Computed values

At the r2SCAN+rVV10 level, Sr6AlSb2 (P-62m) shows a plasma frequency of 1.07 eV, a rms Fermi velocity of 2.10 ×10⁵ m/s, a resistivity times mean free path of 115 ×10⁻¹⁶ Ω m², a lowest plasma frequency of 1.04 eV, a highest plasma frequency of 1.08 eV and a resistivity times mean free path along best axis of 114 ×10⁻¹⁶ Ω m².